DFT results

AgAlTe2 in P42/m
functional: WC
elastic modulus C44: -1.70 GPa

α-PbO2-type SnO2 in Pbcn
functional: DFT-LDA
mean electronic dielectric constant ε∞: 4.508
isotropically averaged refractive index n(λ → ∞): 2.123
expt.: SnO2 (P42/mnm): refractive index = 2.1; SnO2 (rutile, P42/mnm): electronic permittivity = 3.92 (low temperature)